| formula | symmetry | system | functional | remark | E_f [eV/atom] |
|---|---|---|---|---|---|
| F4 O2 Rb2 Te1 | I4/m, No. 87 | - | SevenNet-l3i5 (machine-learned potential) | - | -2.11 |
| Mo1 Pt8 V1 | P4/m, No. 83 | - | r²SCAN+rVV10 | - | -0.33 |
| Au2 Ga2 Hf1 Mg2 | R-3m, No. 166 | - | PET-MAD-S 1.6 (machine-learned potential) | - | -0.46 |
| Co5 Cu1 Mo1 Ta1 | P4/mmm, No. 123 | - | DFT-LDA | doubtful: it includes the strain energy of another functional's geometry | -0.14 |
| Ba2 O1 Sn2 Y2 | I4/mmm, No. 139 | - | LAK | doubtful: it includes the strain energy of another functional's geometry | -1.46 |
| Nb5Au2 | I4/mmm | - | PET-OMat-S (machine-learned potential) | - | -0.10 |
| As2 Bi1 Sc3 | P6₃/mmc, No. 194 | - | HSE06 hybrid DFT | doubtful: it includes the strain energy of another functional's geometry | -1.35 |
| Hf1 Si2 Zr1 | P4/mmm, No. 123 | - | PET-MAD-S 1.6 (machine-learned potential) | - | -0.65 |
| As1 Ga4 N2 P1 | P3m1, No. 156 | - | MS-PBEl | - | -0.07 |
| F3 In2 Sb3 Sc2 | C2, No. 5 | - | DFT-LDA | doubtful: it includes the strain energy of another functional's geometry | -1.61 |
| Ge2 Hg1 O5 | P-1, No. 2 | - | BLYP+D3(BJ) | doubtful: it includes the strain energy of another functional's geometry | -1.29 |
| Cu4B4TeSSe6 | P1 | - | r2SCAN meta-GGA | - | -0.17 |
| L12 Cu₃Ag | - | - | PET-OMat-S (machine-learned potential) | - | 0.08 |
| Al1 Ga2 Sb3 | F222, No. 22 | - | HSE06 hybrid DFT | doubtful: it includes the strain energy of another functional's geometry | 0.03 |
| LiCa5Cd5Sn | Imm2 | - | HSE06 hybrid DFT | - | -0.35 |
| O3 Sr2 Y1 | P-3m1, No. 164 | ordering with P-3m1 symmetry, 17% of pairs unlike | SevenNet-l3i5 (machine-learned potential) | - | -2.72 |
| Cd1 Hg1 Se2 | Imma, No. 74 | - | PET-OMAD-S (machine-learned potential) | - | -0.29 |
| C₃H₅AuClN | P2₁/m, No. 11 | - | r²SCAN+rVV10 | doubtful: it includes the strain energy of another functional's geometry | -0.13 |
| Sc4IrAu2Zn | R-3m | - | r2SCAN meta-GGA | - | -0.83 |
| Mo3 S2 Se6 W1 | P3m1, No. 156 | - | DFT-LDA | doubtful: it includes the strain energy of another functional's geometry | -0.78 |
| SrAu2GeO4 | I222 | - | SevenNet-l3i5 (machine-learned potential) | - | -1.23 |
| AgMgInTe3 | Cm | - | DFT (PBEsol) | - | -0.41 |
| O6 Se1 Y2 | I-42m, No. 121 | - | DFT-LDA | doubtful: it includes the strain energy of another functional's geometry | -2.66 |
| Mo2 Nb1 Pt1 Se8 | P2/m, No. 10 | - | r²SCAN+rVV10 | - | -0.50 |